Calculated properties

compound; system; functional; remark; nearest-neighbor distance from the molecule's O to surface Al [angstrom]; height of the precursor's Mo relative to the undisturbed layer's topmost non-H atom [angstrom]; Bader charge of the adsorbate [e]
amorphous Al₂O₃ with 7.2 OH/nm²; "Mo(CO)6 adsorbed on a full inhibitor layer of CF3COOH (bound by CF3COOH + OH* → C2O2F3* + H2O; 3.6 per nm²), less one molecule per cell,, 1.11 nm² periodic slab model"; r²SCAN+rVV10; "one patch of a glass that a learned potential made; the slab has a lower form"; 2.31; -0.4; 0.00